According to RPBE, a single Al adatom at a B-type step on Al(111) with Co in every other edge site (remark: the same calculation in r2SCAN+rVV10 missed its lab check on barriers; the adatom is metastable, as it's lower once it enters or rearranges the surface; the clean slab's structure differs between functionals; the added element's arrangement is assumed) has an activation energy for hopping down over the step edge, starting at the upper edge of 0.011 eV and an Eex for descent of the step (from the upper edge) of 0.027 eV.